Simulation summary

(1 0 0)-oriented Ta4Mo3 surface (C2/m), 5.1-Å-thick slab; r2SCAN meta-GGA; average DOS within approximately ±0.2 eV of the Fermi level: 0.970 states/eV per atom
(1 0 1)-oriented Ti2TaSi2 surface (P4/mbm), 9.0-Å-thick slab; AM05; average DOS within approximately ±0.2 eV of the Fermi level: 0.702 states/eV per atom
(10-10)-oriented MgLaPd2Ge2 surface (P-3m1), 11.2-Å-thick slab; HSE06 hybrid DFT; average DOS within approximately ±0.2 eV of the Fermi level: 0.471 states/eV per atom
(1 0 0)-oriented Pd8Cu2In surface (C2/m), 6.6-Å-thick slab; GGA-PBEsol; average DOS within approximately ±0.2 eV of the Fermi level: 0.962 states/eV per atom
NbRu5Al4 (P4/mmm); GGA-PBEsol; average DOS within approximately ±0.2 eV of the Fermi level: 0.610 states/eV per atom
Ti2Ni3Si4 (Cmce), (110) surface, 9.4 Å film; r2SCAN meta-GGA; average DOS within approximately ±0.2 eV of the Fermi level: 0.419 states/eV per atom
Sr2Cu2Zn (Immm); DFT-LDA; average DOS within approximately ±0.2 eV of the Fermi level: 0.517 states/eV per atom
(1 0 0)-oriented Nb3MoCN2 surface (Immm), 10.9-Å-thick slab; MVS; average DOS within approximately ±0.2 eV of the Fermi level: 0.393 states/eV per atom
Zr3VTe8 (R-3m), 2D sheet, 2L; r2SCAN+D3(BJ); average DOS within approximately ±0.2 eV of the Fermi level: 0.423 states/eV per atom
MgMnSi (P4/nmm), (100) surface, 5.7 Å film; r2SCAN meta-GGA; average DOS within approximately ±0.2 eV of the Fermi level: 0.400 states/eV per atom; near-EF spin polarization: 3.03 %; largest on-site spin moment: 3.672 μ_B
(0 0 1)-oriented Ni3Si4 surface (C2/m), 4.5-Å-thick slab; HSE06 hybrid DFT; average DOS within approximately ±0.2 eV of the Fermi level: 0.393 states/eV per atom
VMo3 (Fm-3m); OFR2; average DOS within approximately ±0.2 eV of the Fermi level: 0.537 states/eV per atom; ⟨vF⟩: 6.316 10⁵ m/s
HfPt2Au, (110)-oriented slab, with a thickness of about 12 Å; r2SCAN meta-GGA; average DOS within approximately ±0.2 eV of the Fermi level: 0.318 states/eV per atom
CrIr5 (P4/mmm), (110) surface, 7.6 Å film; GGA-PBEsol; average DOS within approximately ±0.2 eV of the Fermi level: 1.266 states/eV per atom; near-EF spin polarization: 7.55 %; largest on-site spin moment: 1.726 μ_B
(0 1 0)-oriented TiAu2Zn2 surface (Cmcm), 8.6-Å-thick slab; HSEsol; average DOS within approximately ±0.2 eV of the Fermi level: 0.512 states/eV per atom
RhAu8 (I4/mmm); r2SCAN meta-GGA; average DOS within approximately ±0.2 eV of the Fermi level: 0.468 states/eV per atom
TaSn2S2Se4 (C2/m), 2D sheet, 1L; HSE06+D3(BJ); average DOS within approximately ±0.2 eV of the Fermi level: 0.100 states/eV per atom
(1 0 1)-oriented IrNi5Zn4 surface (P4/mmm), 10.4-Å-thick slab; r2SCAN meta-GGA; average DOS within approximately ±0.2 eV of the Fermi level: 0.709 states/eV per atom
MgScIr2Ga2, (11-20)-oriented slab, thickness ≈ 9 Å, Ge substituted for the outermost Ga; HISS (remark: doubtful); average DOS within approximately ±0.2 eV of the Fermi level: 0.288 states/eV per atom
Ca3Mg2Ga4 (C2/m); BEEF-vdW; average DOS within approximately ±0.2 eV of the Fermi level: 0.468 states/eV per atom
(1 1 0)-oriented Ti4IrCu surface (P4/mmm), 4.2-Å-thick slab; HSE06 hybrid DFT; average DOS within approximately ±0.2 eV of the Fermi level: 0.720 states/eV per atom
(1 0 0)-oriented Pd2CuIn surface (I4/mmm), 4.1-Å-thick slab; vdW-DF3-opt1 (remark: doubtful); average DOS within approximately ±0.2 eV of the Fermi level: 0.400 states/eV per atom
(1 0 0)-oriented AgIn surface (P21/m), 13.0-Å-thick slab; HSE06 hybrid DFT; average DOS within approximately ±0.2 eV of the Fermi level: 0.285 states/eV per atom
(1 0 0)-oriented Ti2TaAl9 surface (C2/m), 6.8-Å-thick slab; GGA-PBEsol; average DOS within approximately ±0.2 eV of the Fermi level: 0.831 states/eV per atom
Pd3In (P63/mmc), (0001) surface, 6.8 Å film; DFT-LDA (remark: doubtful); average DOS within approximately ±0.2 eV of the Fermi level: 0.797 states/eV per atom
(0 0 1)-oriented Mg2IrZn2 surface (C2/c), 6.6-Å-thick slab; r2SCAN+SOC (remark: doubtful); average DOS within approximately ±0.2 eV of the Fermi level: 0.277 states/eV per atom
(10-10)-oriented RhGe4 surface (P3121), 8.9-Å-thick slab; r2SCAN meta-GGA; average DOS within approximately ±0.2 eV of the Fermi level: 0.300 states/eV per atom
(1 0 0)-oriented NbMo4 surface (I4/m), 7.1-Å-thick slab; HISS; average DOS within approximately ±0.2 eV of the Fermi level: 0.711 states/eV per atom
(1 0 0)-oriented HfNb2Si2 surface (P4/mbm), 6.8-Å-thick slab; DFT-LDA; average DOS within approximately ±0.2 eV of the Fermi level: 1.078 states/eV per atom
(1 1 0)-oriented Hf5Fe4Zn surface (P4/mmm), 8.8-Å-thick slab; vdW-DF3-opt1; average DOS within approximately ±0.2 eV of the Fermi level: 0.925 states/eV per atom
Ti5GaSb2 (I4/mcm), (101) surface, 6.9 Å film; r2SCAN meta-GGA; average DOS within approximately ±0.2 eV of the Fermi level: 1.113 states/eV per atom
(1 0 0)-oriented Rh3Cu7 surface (C2/m), 12.9-Å-thick slab; HSE06 hybrid DFT (remark: doubtful); average DOS within approximately ±0.2 eV of the Fermi level: 0.602 states/eV per atom